Computed values

Crystal & Space group & Case & Method & Remark & Result \\
\hline
amorphous Al2O3 with 7.2 OH per nm² & - & reaction O-H* + Mo(NtBu)2(NMe2)2 → O-Mo(NtBu)(NHtBu)(NMe2)2* (Mo(NtBu)2(NMe2)2 = bis(tert-butylimido)bis(dimethylamido)molybdenum), 2.22 nm² cell & r2SCAN+rVV10 & one patch of a glass that a learned potential made; the product is barely a minimum; the slab has a lower form & bond distance of the new H-N bond in the final state 1.11 angstrom; bond distance of the new Mo-O bond in the final state 2.06 angstrom \\
splitting of cyclo[CH2CH2CHCHCH] into cyclopentadiene and atomic hydrogen on iridium (111) (all species adsorbed) & - & - & harmonic transition-state theory on rev-vdW-DF2 & this method missed its lab check on barriers & log₁₀ of the forward rate constant kf (s⁻¹) at 200 °C 10.3; log₁₀ of the forward rate constant kf (s⁻¹) at 300 °C 10.7; log₁₀ of the forward rate constant kf (s⁻¹) at 400 °C 11.1; lg(k_rev/s⁻¹) at 300 °C, site-normalised, unit coverages 5.6 \\
single Cu adatom on uncoated GaAs(110) & - & - & r2SCAN+rVV10 & the adatom is metastable, as it's lower once it enters or rearranges the surface & shortest distance to an As atom at the most stable adsorption site 2.37 angstrom; zad − z_top(clean) at the lowest-energy site 0.01 angstrom; Bader partial charge at the energetically preferred site 0.14 e; absolute value of the Hirshfeld-projected spin moment on the adatom, most stable site 0.24 Bohr magnetons \\
amorphous-phase MgSiO3 & - & reaction Si-O + HF → Si-F + H-O of one molecule with one Si-O bond, at one 1.7 Å bond picked as typical, with the attacked Si bonded to 4 O, and the leaving O to 2 Si and 1 Mg at angles of 110° and 111° to the bond & r2SCAN+rVV10 & a learned potential made the glass & ΔZPE of the pre-reaction complex (vs. free molecule + bare glass) 0.08 eV \\
amorphous mixed oxide of indium, gallium and zinc in the atomic proportions 1:3:6 & - & O atom (bonded to 1 In, 1 Ga and 2 Zn; 3.23 Å from the defect) at an O vacancy holding one H (charge +1; as H on metal; the missing O was bonded to 1 Ga and 3 Zn; nearest metals Ga at 1.7 Å, Zn at 2.1 Å, Zn at 2.4 Å, Zn at 2.8 Å and Zn at 3.3 Å) & LAK on r2SCAN geometries & such values missed their lab check; a learned potential made the glass & ¹⁷O quadrupolar coupling constant C_Q -2.74 MHz \\
Ge-substituted anatase TiO2 (4 Ge on Ti sites per 8 formula units) & - & one quasi-random cell, stress-free, space group P2221, the ideal anatase cell's axes a ≤ b & PBEsol on r2SCAN+rVV10 geometries & not checked against measurements & mean Born effective charge Z*aa of O -2.58 e; average Born effective charge of O along the b axis -2.58 e; mean oxygen Born dynamical charge along c -2.37 e \\
the gas-phase dissociation SiClI3⁻ → SiClI2⁻ + I & - & - & ωB97M-V//ωB97X-D3(BJ) & not checked against measurements & energy change on dissociation at 0 K 1.27 eV \\
Cu (111), bare & - & reaction Ru(chd)(CO)3 → Ru(chd)(CO)2* + CO* (Ru(chd)(CO)3 = tricarbonyl(1,3-cyclohexadiene)ruthenium), 0.88 nm² cell, gas at 10 Pa & transition-state theory on r2SCAN+rVV10 & this method missed its lab check on sticking probabilities; a lower, reacted state exists; with estimated vibrations & Arrhenius activation energy at 250 °C, relative to the adsorbed state 0.11 eV; log10(A / s⁻¹) for the reaction from the adsorbed state at 250 °C 12.9; log10 of the forward rate constant from the adsorbed state (s⁻¹) at 250 °C 11.8; log10(k_rev/s⁻¹) at 250 °C 3.9; log10 of the site-normalised forward rate (s⁻¹) at 250 °C, reverse step neglected 4.2 \\
gas-phase dissociation Cu(OtBu) → Cu + OtBu & - & - & ωB97M-V//ωB97X-D3(BJ) & not checked against measurements & bond strength (BDE, 0 K) 2.65 eV \\
Ta & Im-3m & in shear on (110) along [1-11], other stresses relaxed & PBEsol & - & τ_true(γ = 21%) 8.10 GPa; τ_true(γ = 22.8%) 8.05 GPa; τ_true(γ = 24.5%) 7.54 GPa \\
filled skutterudite LaOs4P12 & Im-3, cubic & r2SCAN structure & HSE06 + Boltzmann transport with a constant relaxation time & the same calculation in r2SCAN missed its lab check on Hall coefficients for a constant mean free path & normal Hall coefficient at 295 K (low field, negative for n-type conduction) 13.8 ×10⁻¹⁰ m³/C \\
MgCp2 adsorbed on bare RuAl(110) & - & coverage 1.00 per nm², reacted: split into MgC5H5 (on Al and Ru) and C5H5 (on Ru), 5 Mg-C bonds opened & rev-vdW-DF2 & the same calculation in r2SCAN+rVV10 missed its lab check; other products may be lower & reactive adsorption energy from the gas (negative if exothermic) -2.70 eV \\